Computed values

Task: estimate the MS2 result for MgAg2SiO4 (I-4).
Answer: effective mass of electrons 0.35 m₀